Q: What does HSE06 with spin–orbit coupling give for conduction electrons in Sc$_{2}$Te$_{3}$ (scandium(III) telluride) (R$\bar{3}$)?
A: The Seebeck coefficient at 600 K (doping 1e+18 per cm³) is -297 μV/K, the Seebeck coefficient at 600 K (doping 1e+19 per cm³) is -500 μV/K, the Seebeck coefficient at 600 K (doping 1e+20 per cm³) is -308 μV/K and the Seebeck coefficient at 600 K (doping 1e+21 per cm³) is -108 μV/K.

Q: What does HSE06 with spin–orbit coupling give for electrons in Ba2CaB6O12 (R-3)?
A: The Seebeck coefficient at 600 K (doping 1e+18 per cm³) is -511 μV/K, the Seebeck coefficient at 600 K (doping 1e+19 per cm³) is -315 μV/K and the Seebeck coefficient at 600 K (doping 1e+20 per cm³) is -137 μV/K.